{"compound": "Nb2CN", "space_group": "#6", "system": "B substituting for C (site 1 of 3), 1 out of 6", "method": "SevenNet-l3i5 (machine-learned potential)", "substitution energy [eV]": -0.46}
{"compound": "Ge2TeS", "system": "sheet", "method": "SevenNet-0 (machine-learned potential)", "formation energy [eV/atom]": -0.12}
{"compound": "GeC", "space_group": "R-3m", "system": "(11-20) surface, 9.8 Å film", "method": "PBEsol", "remark": "doubtful: it includes the strain energy of another functional's geometry", "surface energy [J/m2]": 1.52}
{"compound": "AlP", "system": "(110) film, thickness: approx. 8 Å", "method": "revPBE", "ionization potential [eV]": 5.72}
{"compound": "TiSn2Se6", "space_group": "#164", "system": "P substituting for Se (site 2 of 3), dopant: P, 4.17%", "method": "PBE+D3(BJ)", "lattice constant a [Å]": 3.748, "lattice constant c [Å]": 17.64, "mean distance from the doped site to its 3 nearest neighbours [Å]": 2.438, "change in volume per atom [%]": -1.041}
{"compound": "TaNb2Ru9", "space_group": "#123", "system": "neutral Ta on the Nb site, 24-atom supercell", "method": "revPBE", "density of states within about 0.4 eV of the Fermi level [states/eV per atom]": 1.137}
{"compound": "TaWSe2Te2", "space_group": "P3m1", "system": "N substituting for Se (next to 3 W), under +2% of biaxial strain in the (0001) plane, 12.5% N", "method": "rev-vdW-DF2", "lattice constant a [Å]": 3.557, "lattice constant c [Å]": 13.37, "mean distance from the doped site to its 3 nearest neighbours [Å]": 2.015, "change in volume per atom [%]": -0.425}
{"compound": "Sn3S5Se", "space_group": "#156", "system": "Sb substituting for S (site 3 of 5), dopant: Sb, 5%", "method": "PBE+D3(BJ)", "lattice constant a [Å]": 3.705, "lattice constant c [Å]": 17.65, "mean distance from the doped site to its 3 nearest neighbours [Å]": 2.978, "change in volume per atom [%]": 1.310}
{"compound": "InGaNSb (11-20) surface", "space_group": "#160", "system": "5.8 Å thick", "method": "PBEsol", "remark": "doubtful", "density of states within about 0.2 eV of the Fermi level [states/eV per atom]": 0.143}
{"compound": "matlockite-type BaFI (100) surface", "space_group": "#129", "system": "4.6 Å thick", "method": "PBEsol", "surface energy [J/m2]": 0.24}
{"compound": "Fe2SbAsS2", "space_group": "#7", "method": "LDA", "remark": "doubtful: it includes the strain energy of another functional's geometry", "formation energy [eV/atom]": -0.55}
{"compound": "TiSnTe4", "space_group": "Imma", "system": "(110) surface, 11.4 Å film", "method": "AM05", "work function [eV]": 4.63}
{"compound": "LiMgCo12P8", "space_group": "#187", "method": "PBEsol", "remark": "doubtful: it includes the strain energy of another functional's geometry", "formation energy [eV/atom]": -0.61}
{"compound": "Nb5CN4 (110) surface", "space_group": "#87", "system": "9.9 Å thick", "method": "PBE", "remark": "doubtful: it includes the strain energy of another functional's geometry", "surface energy [J/m2]": 1.52}
{"compound": "Sc4AlN5 (100) surface", "space_group": "#12", "system": "18.0 Å thick", "method": "PBEsol", "work function [eV]": 3.24}
{"compound": "MgSiN2 (11-20) surface", "space_group": "#156", "system": "9.3 Å thick", "method": "r2SCAN", "ionization potential [eV]": 4.82}
{"compound": "In2GaAlO6", "space_group": "#187", "system": "neutral In vacancy, 30-atom supercell, elemental reference states", "method": "PBE+D3(BJ)", "remark": "doubtful: it includes the strain energy of another functional's geometry", "formation energy [eV]": 9.08}
{"compound": "TaNbP2", "space_group": "#8", "system": "neutral Ta self-interstitial, 36-atom supercell, elemental reference states", "method": "MACE-MPA-0 (machine-learned potential)", "formation energy [eV]": 5.03}
{"compound": "CdPtF6", "space_group": "#148", "system": "neutral Pt self-interstitial, 32-atom supercell", "method": "HSE03", "calculated widest gap near the Fermi level [eV]": 2.353, "calculated gap between filled and empty levels [eV]": 2.353}
{"compound": "Sn2GeSe6", "space_group": "#162", "system": "sheet, layer number N = 1", "method": "r2SCAN+D3(BJ)", "cleavage energy [J/m2]": 0.29}
{"compound": "Zr3Si3N8", "space_group": "#146", "system": "neutral O interstitial, 28-atom supercell, elemental reference states", "method": "PBEsol", "formation energy [eV]": -1.72}
{"compound": "WMoSi4", "space_group": "#3", "method": "PBE", "shear modulus (Hill average) [GPa]": 149.3, "Young's modulus (Hill average) [GPa]": 363.4, "Poisson's ratio (Hill average)": 0.217}
{"compound": "NbP", "space_group": "#109", "system": "biaxially strained by +1% in the (001) plane", "method": "AM05", "calculated gap between filled and empty levels [eV]": 0.000}
{"compound": "t-HfO2 (100) surface", "system": "21.6 Å thick", "method": "PBE", "mean distance to the nearest neighbour [Å]": 2.044, "distance between the film's outermost nuclei [Å]": 20.56, "shortest distance between two atoms [Å]": 2.006}